At the r²SCAN level, Tl as a dilute alloying solute in Mn3FeSi4 (space group R3) shows a solution enthalpy ΔH_sol of thallium of 3.48 eV, a heat of solution of thallium at its solubility limit of 3.48 eV and a Tl solute misfit volume ΔV of 14.5 Å3.